DFT results

Compound  System  Functional  Total net spin on chromium atoms [electrons]  Total net spin on oxygen atoms [electrons]  Total net spin on zirconium atoms [electrons]
m-ZrO₂  Cr substitutional on Zr, spin-1 center in the 0 charge state, symmetry close to C1  hybrid DFT (HSE06)  2.06  -0.09  0.03